Cu$_2$RhTi [I4/mmm, tetragonal], -1.5% axial strain in the [100] direction by MACE-MPA-0 (machine-learned potential) => cell volume per atom 13.4 Å3/atom
Mn2Au3Al [P4mm] by optB88-vdW => magnetic moment per atom 1.32 Bohr magnetons per atom
SnPbO$_2$ [Pmmn, orthorhombic], in the unit cell of BaSnO$_2$ by r2SCAN+rVV10 => optical transition energy (median) 4.537 eV
Rb4KNaBi2 [P-6m2] by DFT (r2SCAN) => formation energy -0.49 eV per atom
Cu$_5$NiRh$_4$ [P3m1, trigonal] by r2SCAN+rVV10 (remark: doubtful) => magnetic moment per atom 0.15 Bohr magnetons per atom
Ta$_2$CuO$_6$ [P$\bar{4}$2$_1$m, tetragonal] by PBEsol+SOC => magnetic moment per atom 0.11 Bohr magnetons per atom
ScGaWO6 [P-31c] by DFT (r2SCAN) => formation energy -2.65 eV per atom
VHfS4 [I-4], spins alternating (001) planes by HSE12s => magnetic moment per atom 0.00 Bohr magnetons per atom
Pt$_9$Zr$_2$Mg [P4/mmm, tetragonal] by WC => theoretical E$_{gap}$ 0.00 eV
ordered Hf$_{0.5}$Ti$_{0.5}$S$_{0.5}$Se$_{1.5}$ [Pm, monoclinic], [010], [100] shear strain component = +4.5% by HSE06+D3(BJ) => theoretical lowest direct band-gap energy E$_{dir}$ 0.724 eV
Cu$_3$CeB$_2$ [P6/mmm, hexagonal] by SOGGA => cell volume per atom 11.8 Å3/atom
AuPd$_2$V [Cmcm, orthorhombic] by HISS (remark: not the ground state) => magnetic moment per atom 0.68 Bohr magnetons per atom
Al$_3$Ag$_3$Co$_2$ [P4/mmm, tetragonal], at 10 GPa by MACE-MPA-0 (machine-learned potential) => cell volume per atom 13.6 Å3/atom
InSbSe$_2$Te [P3m1, trigonal] by vdW-DF3-opt2 => cell volume per atom 28.2 Å3/atom
Al$_7$P$_6$Sb [Cm, monoclinic] by DFT (r2SCAN) (remark: doubtful) => m$_e$* 0.33 mₑ
SrLi$_2$GeS$_3$Se [Cm, monoclinic] by DFT (PBEsol) => formation energy -1.24 eV per atom
Au$_5$AgPd$_2$Hf$_4$ [I4mm, tetragonal], ordered, space group I4mm, 40% unlike pairs by DFT (r2SCAN) => cell volume per atom 17.9 Å3/atom
PtPdNi5 [Imm2] by DFT (PBEsol) => magnetic moment per atom 0.56 Bohr magnetons per atom
Ga$_2$PdCo$_2$IrMn$_2$ [P$\bar{4}$m2, tetragonal] by PET-OMat-S (machine-learned potential) => lowest zone-center optical phonon frequency (negative if imaginary) 84.07 1/cm
wolframite-type ScTaO4 [P2/c] by hybrid DFT (HSE06) => theoretical E$_{gap}$ 5.77 eV
Cs$_2$SI$_2$Br$_4$ [I4/mmm, tetragonal] by DFT (PBEsol) => m$_e$* 0.24 mₑ
Zn$_2$WZr$_5$ [I4/mmm, tetragonal] by DFT (PBEsol) => elastic constant C$_{33}$ 134.2 GPa, elastic constant C$_{44}$ 57.59 GPa, ν$_H$ 0.365, longitudinal sound velocity v$_l$ (polycrystalline) 4.393 km s⁻¹, transverse acoustic velocity v$_T$ in polycrystalline form 2.028 km s⁻¹, Debye characteristic temperature from elastic data 255.6 K
ordered PbSnS$_{0.5}$Te$_{1.5}$ [P4mm, tetragonal] by DFT (PBEsol) => cell volume per atom 30.9 Å3/atom
ordered Al$_{0.5}$Ga$_{0.5}$Te [Cm, monoclinic], under biaxial strain of +3% in the (001) plane by r2SCAN+D3(BJ) (remark: doubtful) => m$_e$* 0.29 mₑ
NiCoCl$_6$ [P$\bar{3}$1m, trigonal] by MS2 => average DOS within approximately ±0.2 eV of the Fermi level 0.487 states/eV per atom, near-E$_F$ spin polarization 100 %, maximum atom-resolved spin moment 0.998 Bohr magnetons
CoMo$_2$ [I4/mcm, tetragonal] by DFT (PBEsol) => cell volume per atom 13.6 Å3/atom
C$_3$H$_9$ClGe [P2$_1$/m, monoclinic], in the unit cell of C$_3$H$_9$ClSi by CAM-B3LYP => theoretical E$_{gap}$ 9.80 eV
PdCrO4 [Cmmm], spins up-up-down by DFT (LDA) => average DOS within approximately ±0.4 eV of the Fermi level 0.477 states/eV per atom, near-E$_F$ spin polarization 9.49 %, maximum atom-resolved spin moment 1.140 Bohr magnetons
WNb$_4$Se$_{10}$ [R3m, rhombohedral], under biaxial strain of -3% in the (0001) plane by r2SCAN+rVV10 => lattice parameter a 3.328 angstrom, c 97.63 angstrom, density ρ 7.154 g/cm3, average nearest-neighbor distance 2.565 angstrom, shortest W nearest-neighbour distance 2.534 angstrom, maximum first-shell W–neighbour separation r$_{max}$ 2.535 angstrom
PtSn$_2$TiSe$_8$ [Cm, monoclinic] by DFT (LDA) (remark: doubtful: it includes the strain energy of another functional's geometry) => formation energy -0.54 eV per atom
OsZnPb$_2$O$_6$ [I4/m, tetragonal] by DFT (r2SCAN) => density ρ 10.09 g/cm3, average nearest-neighbor distance 2.077 angstrom, lattice parameter a 5.559 angstrom, c 8.161 angstrom, average nearest-neighbor distance at the 6-coordinate Os site 1.938 angstrom
Zr8OsRu [P-1], +1.6% uniaxial strain along [001] by DFT (r2SCAN) => cell volume per atom 20.9 Å3/atom